DFT results

Q: What does r2SCAN give for SrCaAu₄In₂ in No. 166?
A: The theoretical band gap with SOC is 0.00 eV.

Task: estimate the r2SCAN+U+rVV10 result for Rb₂MnBr₆ in No. 225.
Answer: E_f -1.33 eV/atom